Simulation summary

amorphous In-Ga-Zn oxide (In:Ga:Zn = 1:2:1), O atom (neighbours Ga at 1.81 Å (which has 4 O), In at 2.10 Å (5 O), In at 2.19 Å (6 O); 2.87 Å from the defect) at an O vacancy (charge +2; the missing O was bonded to 1 In, 1 Ga and 1 Zn; nearest metals Zn at 2.1 Å, Ga at 2.7 Å, In at 2.9 Å, Zn at 3.4 Å and Ga at 3.5 Å)
functional: r2SCAN with a full core hole
remark: such values missed their lab check; a learned potential made the glass; includes a lasting rearrangement of the glass
O K-edge onset energy relative to that of the same atom in the defect-free cell: -0.24 eV
E_centroid(with defect) − E_centroid(without defect) for the same atom's O K-edge absorption: -0.09 eV

non-crystalline In–Ga–Zn oxide with [In]:[Ga]:[Zn] = 3:2:1, In atom (bonded to 6 O; 3.79 Å from the defect) at an O vacancy (charge 0; the missing O was bonded to 3 In and 1 Ga; nearest metals Ga at 1.4 Å, In at 1.8 Å, In at 2.3 Å, In at 2.9 Å and Ga at 3.7 Å)
functional: r2SCAN meta-GGA
remark: such values missed their lab check, which had only other elements; a learned potential made the glass; the structure isn't a minimum in HSE06
C_Q (e²qQ/h) of ¹¹⁵In: 99 MHz
η (EFG): 0.38

the second intermediate in the aqueous cleavage of the In-O bond of InF2(H2O)-OIn(OH)2(H2O) (a cluster model of In2O3) by HF2⁻, 3 further explicit waters, etchant at 1 mol/L, a path on which the metal first binds the new group; at this point: with the bond whole and a new group other than water on the metal
functional: ωB97M-V/SMD//B3LYP-D4
WBI of the In–O bond to the leaving group: 0.34
IAO net charge q(In) of the central atom: 1.63 e
IAO charge q(O) of the leaving atom: -0.90 e

bare RuAl(110), surface Ru atom (bonded to 6 Al and 4 Ru, and to O of the adsorbate; 0.1 Å above the adsorbate-free surface's top heavy atom) beside intact adsorbed H2O2, coverage 1.00 per nm²
functional: PBEsol ΔSCF on r2SCAN+rVV10 geometries
remark: its lab check passed, but had no case like this; at best metastable, as a reacted form is lower
ΔBE(Ru 3d5/2) vs. the substrate peak: 0.18 eV

Cl occupying the oxygen site in amorphous 4:2:3 In-Ga-Zn oxide
functional: DD-PBE0
remark: a learned potential made the glass; not checked against measurements; some of its traps are shallow in r2SCAN, and may ionise in a larger cell
standard deviation of the ε(+1/-1) transition level across defect sites: 0.24 eV

amorphous SiO2 with 4.1 OH per nm², band of the O-H stretch of hydrogen-bonded OH bonded to Si (the higher in wavenumber of 2 such; one mode per cell) at the reacting site before the step O-H* + O-SiH3* → (O)2SiH2* + H2 (earlier: SiH3(NiPr2) binds at O-H and loses NiPr2 as HNiPr2), 1.5 nm² cell
functional: DFT (PBEsol)
remark: such values missed their lab check in r2SCAN+rVV10; one small patch, and a learned potential made the glass
harmonic normal-mode frequency: 3464 cm⁻¹

otherwise uncovered (001) face of silicon in its 2×1 reconstruction, band of the Ge-H stretch of GeH bonded to three Si (one mode per cell) at the reacting site before the step Cl* + H* → HCl(g) (at neighbouring atoms of two dimers in one row (Ge-Cl and Ge-H)), 2.4 nm² cell
functional: DFT (PBEsol)
average length of the stretching bonds: 1.540 Å

amorphous In2O3, O atom (neighbours In at 2.10 Å (which has 5 O), In at 2.17 Å (5 O), In at 2.27 Å (5 O), In at 2.39 Å (6 O); 2.72 Å from the defect) at an O vacancy (charge 0; the missing O was bonded to 4 In; nearest metals In at 2.0 Å, In at 2.0 Å, In at 2.4 Å, In at 2.7 Å and In at 4.0 Å), 1 eV broadening, energy scale calibrated to ZnO's measured peak
functional: r2SCAN with half a core hole
remark: not checked against measurements; a learned potential made the glass; it may ionize in a larger cell
maximum cross-section σ_max of the 1st of 3 O K-edge absorption peaks: 1.26 Mb
O K-edge XAS peak cross-section (peak 2 of 3): 0.86 Mb
O K-edge NEXAFS cross section at the 3rd of 3 maxima: 0.41 Mb

dissociation of adsorbed Ta(HBr)(NH₂) to adsorbed Ta(NH₂) and HBr on N-terminated ε-TaN(101̄1)
functional: optB88-vdW//rev-vdW-DF2
remark: the same calculation in rev-vdW-DF2 missed its lab check
activation barrier relative to the adsorbed reactant: 0.47 eV

gaseous Ta(NEt2), name: (diethylamido)tantalum
functional: ωB97X-D3(BJ)
zero-point energy: 3.791 eV

gaseous S2F2, name: disulfur difluoride
functional: PBE0-D3(BJ)//ωB97X-D3(BJ)
remark: this method's mean absolute error is over its lab check's limit
adiabatic EA: 1.38 eV

monoclinic P21/c ZrO₂ co-doped with Ga (6.25%) and Nb (6.25%) on the cation sublattice, stress-free, one quasi-random Zr28Ga2Nb2O64 cell
functional: r2SCAN meta-GGA
remark: not checked against measurements
average ion-clamped dielectric constant ε∞: 4.91

bare W(110) surface, reaction Hf(NMe2)4 → C8H23HfN4* + H* (by C-H scission; Hf(NMe2)4 = tetrakis(dimethylamido)hafnium) at a full inhibitor layer of hexamethyldisilazane (bound by SiMe3(NHSiMe3) → Si2C6H18N* + ½ H2; 2.0 per nm²), 1.48 nm² cell
functional: r2SCAN+rVV10
remark: an unconfirmed saddle; the inhibitors move aside, over an unknown barrier
Bader net atomic charge of the reacting C at the saddle point: 0.49 e
Bader net atomic charge of the reacting H at the saddle point: -0.33 e

dissociative attachment process e + FeH₂(CO)₄ → H + FeH(CO)₄⁻ in the gas phase
functional: PBE0-D3(BJ)//ωB97X-D3(BJ)
remark: not checked against measurements; the double hybrid and the other functionals disagree
Eth (thermochemical, 0 K): 0.15 eV

electron-impact dissociative attachment of YOCl gas forming YCl and O⁻
functional: ωB97M-V//ωB97X-D3(BJ)
remark: not checked against measurements
Eth (thermochemical, 0 K): 5.02 eV

germanium [Fd3̄m], under a constant hydrostatic tension of 2 GPa
functional: r2SCAN meta-GGA
lattice parameter along the a axis: 5.739 Å